{"formula": "Pb4CdS5", "sg": "I4/m", "xc": "r2SCAN+rVV10", "CBM effective mass [m_e]": 0.22}
{"formula": "YAg7Al5", "sg": "C2", "case": "Ag_Al (q = 0) (site 1 of 3), 26-atom cell", "xc": "AM05", "density of electronic states g(E) within roughly 0.4 eV on either side of the Fermi level [states/eV per atom]": 0.319}
{"formula": "(110) RhPt2Ni2Al5 surface", "sg": "P4/mmm", "case": "6.2 Å film", "xc": "PBEsol", "E_surf [J/m^2]": 1.62}
{"formula": "HfZrSn6S16", "sg": "Cm", "xc": "r2SCAN+D3(BJ)", "remark": "doubtful", "harmonic average of the effective mass of holes over crystal directions [m_e]": 0.426}
{"formula": "Cs6OTe2", "sg": "Fm-3m", "case": "As_Te, 25% As", "xc": "r2SCAN", "total magnetic moment per cell [μB]": 1}
{"formula": "Ga2AlAs3", "sg": "P21", "xc": "r2SCAN", "a [Å]": 5.673, "cell length b [Å]": 5.665, "lattice parameter c [Å]": 8.970}
{"formula": "(100) Ca2ZnO3 surface", "sg": "Immm", "case": "9.7 Å film", "xc": "r2SCAN", "ionization potential [eV]": 3.98}
{"formula": "ScPtSn", "case": "thin (10-10)-oriented layer, about 8 Å thick, with Cu for the outermost Pt", "xc": "PBEsol", "density of electronic states g(E) within roughly 0.2 eV on either side of the Fermi level [states/eV per atom]": 0.894}
{"formula": "Ca2AgAl7", "sg": "P-4m2", "case": "Cu_Ag, 1 in 4", "xc": "r2SCAN+SOC", "remark": "doubtful: it includes the strain energy of another functional's geometry", "substitution energy E_sub [eV]": 0.08}
{"formula": "(010) BeZnSe2 surface", "sg": "Pmc21", "case": "6.6 Å film", "xc": "PBEsol", "electron affinity [eV]": 3.23}
{"formula": "ordered Cr3Sn0.25Si0.75", "sg": "Fm-3", "xc": "LDA", "remark": "doubtful: it includes the strain energy of another functional's geometry", "Cr3Si–Cr3Sn mixing energy (Pm-3n endmembers as reference) [meV/atom]": 8.511}
{"formula": "WMn2", "sg": "Fd-3m", "case": "W_Mn (q = 0), 24-atom cell", "xc": "HSE06", "density of electronic states g(E) within roughly 0.4 eV on either side of the Fermi level [states/eV per atom]": 0.822}
{"formula": "(010) La2CoPtGe4 surface", "sg": "Amm2", "case": "8.6 Å film", "xc": "r2SCAN", "density of electronic states g(E) within roughly 0.2 eV on either side of the Fermi level [states/eV per atom]": 0.543}
{"formula": "Mo3S5Te", "sg": "Cm", "case": "free-standing 2D crystal, 1 layer", "xc": "r2SCAN+D3(BJ)", "cleaving energy [J/m^2]": 0.44}
{"formula": "CaMg2Rh", "sg": "Cmcm", "case": "V_Rh (q = 0), 32-atom cell, from the pure elements", "xc": "optB88-vdW", "remark": "doubtful: it includes the strain energy of another functional's geometry", "defect formation enthalpy ΔH_f [eV]": 1.34}
{"formula": "(001) PdAu3In2 surface", "sg": "C2/m", "case": "8.9 Å film", "xc": "PBEsol", "WF [eV]": 4.36}
{"formula": "Sc3RhCo2", "sg": "P4/mmm", "xc": "vdW-DF", "remark": "doubtful: it includes the strain energy of another functional's geometry", "formation energy [eV per atom]": -0.64}
{"formula": "(100) Sr3As2 surface", "sg": "Immm", "case": "13.7 Å film", "xc": "PBEsol", "E_surf [J/m^2]": 0.75}
{"formula": "Cr2Ag2SbS6", "sg": "C2/m", "xc": "TM", "largest on-site spin moment [μB]": 2.740}
{"formula": "BaCuSi", "sg": "P213", "case": "Cs_Ba, 1 in 8", "xc": "r2SCAN", "density of electronic states g(E) within roughly 0.4 eV on either side of the Fermi level [states/eV per atom]": 0.522}
{"formula": "Na2TlInS4", "sg": "P2/m", "case": "Se_S (next to 2 In, 3 Na and 1 Tl), 1 in 16", "xc": "PBEsol", "substitution energy E_sub [eV]": 0.23}
{"formula": "BaHfS3", "sg": "R-3c", "xc": "HSE06", "a [Å]": 7.088, "lattice parameter c [Å]": 16.98, "D_calc [g/cc]": 5.555, "average nearest-neighbour interatomic distance [Å]": 2.645, "minimum distance between any two atoms [Å]": 2.519}
{"formula": "(110) Heusler Ni2MnIn surface", "case": "8.4 Å film", "xc": "PBEsol", "E_surf [J/m^2]": 1.57}
{"formula": "Y3CoAl3Sn2", "sg": "P31m", "xc": "PBEsol", "density of electronic states g(E) within roughly 0.4 eV on either side of the Fermi level [states/eV per atom]": 0.414}